DFT results

Formula; System; Theory; Remark; Result
W(110) (clean surface); "(cyclopentadienyl)tris(dimethylamido)zirconium adsorbed on a full inhibitor layer of aniline (bound by aniline → C6H6N* + ½ H2; 2.7 per nm²), less one molecule per cell,, 1.48 nm² cell"; optB88-vdW//r2SCAN+rVV10; not checked against measurements; adsorption energy of the intact molecule, negative when bound -1.43 eV
fluorine-functionalized amorphous HfO₂ at a coverage of 6.7 F/nm²; "reaction [C2H6N]* + MoCl5 → Cl* + [C2H6N]MoCl4 at a full inhibitor layer of (dimethylamino)trimethylsilane (bound by SiMe3(NMe2) + F* → C2H6N* + SiC3H9F; 2.5 per nm²), 1.19 nm² cell, gas at 10 Pa"; transition-state theory on r2SCAN+rVV10; "not checked against measurements; an unconfirmed saddle; one patch of a glass that a learned potential made; the slab has a lower form; with estimated vibrations"; "Arrhenius activation energy of the reaction from the adsorbed state at 400 °C 0.42 eV; log10 A (s⁻¹), reaction from the adsorbed state, 400 °C 11.2; log10 of the rate constant from the adsorbed state in s⁻¹ at 400 °C 8.0; log10 of the reaction probability per surface collision at 400 °C -2.4"
pristine (100) surface of TiN; "Mo(CO)6 adsorbed on a full inhibitor layer of 3-hexyne (bound by hexyne → C6H9* + ½ H2; 2.8 per nm²), less one molecule per cell,, 1.78 nm² cell, gas at 10 Pa"; transition-state theory on r2SCAN+rVV10; "not checked against measurements; with estimated vibrations"; log10(θ) at adsorption-desorption equilibrium for the intact molecule, 250 °C, reactions ignored -5.3
methylated amorphous SiO2 (a model of SiOCH), with 2.8 Si-CH3 and 1.4 OH per nm², carrying the product of O-H* + Ru(dmpd)2 → O-Ru(dmpd)* + Hdmpd; reaction Ru(dmpd)* + H2 → RuH* + Hdmpd, 1.45 nm² cell; optB88-vdW//r2SCAN+rVV10; "not checked against measurements; one patch of a glass that a learned potential made; the precursor's own reaction is doubtful; the slab may have a lower form"; "ΔE_r for forming the adsorbed products from the non-interacting reactants -0.34 eV; overall energy change of reaction from isolated reactants to isolated products 3.27 eV; net reaction energy with reactants and products at infinite separation and the surface annealed 2.89 eV; E_des of the gaseous product 3.61 eV"
Cu(111) (clean surface); "reaction Ru(acac)3 → C15H20O6Ru* + H* (by C-H scission; Ru(acac)3 = tris(acetylacetonato)ruthenium), 1.48 nm² cell, gas at 10 Pa"; transition-state theory on optB88-vdW//r2SCAN+rVV10; "r2SCAN+rVV10 missed its lab check on sticking probabilities; a lower, reacted state exists; assumes that the H is carried off; with estimated vibrations"; "lg(r_net / s⁻¹) per site, competing pathways excluded, T = 150 °C -5.9; lg(r_net / s⁻¹) per site, competing pathways excluded, T = 250 °C -5.7; lg(r_net / s⁻¹) per site, competing pathways excluded, T = 350 °C -5.5; lg(r_net / s⁻¹) per site, competing pathways excluded, T = 450 °C -5.3"
Ru(0001) (clean surface); "reaction Ru(acac)3 → C15H20O6Ru* + H* (by C-H scission; Ru(acac)3 = tris(acetylacetonato)ruthenium) at a full inhibitor layer of butanethiol (bound by BuSH → C4H9S* + ½ H2; 5.7 per nm²), 1.57 nm² cell, gas at 10 Pa"; transition-state theory on optB88-vdW//r2SCAN+rVV10; "not checked against measurements; a surface atom is drawn up, over an unknown barrier; from a constrained structure, not a true saddle; with estimated vibrations"; "Arrhenius activation energy of the reaction from the adsorbed state at 250 °C 3.71 eV; log10 of the rate constant from the adsorbed state in s⁻¹ at 250 °C -26.8; log10 of the reaction probability per surface collision at 250 °C -37.5"
amorphous WO3 with 4.1 OH per nm² (a model of tungsten's native oxide), carrying the product of O-H* + Ru(cymene)(chd) → O-Ru(chd)(cymene·H)*; reaction Ru(chd)(cymene·H)* + H2 → Ru(cymene·H)(H2)* + chd, 1.46 nm² cell, gas at 10 Pa; transition-state theory on optB88-vdW//r2SCAN+rVV10; "not checked against measurements; a higher saddle may lie on the way; a lower path may exist; an unconfirmed saddle; from a constrained structure, not a true saddle; one patch of a glass that a learned potential made; with estimated vibrations"; "lg(r_net / s⁻¹) per site, competing pathways excluded, T = 150 °C -9.0; lg(r_net / s⁻¹) per site, competing pathways excluded, T = 250 °C -6.5; lg(r_net / s⁻¹) per site, competing pathways excluded, T = 350 °C -4.7; lg(r_net / s⁻¹) per site, competing pathways excluded, T = 450 °C -3.5"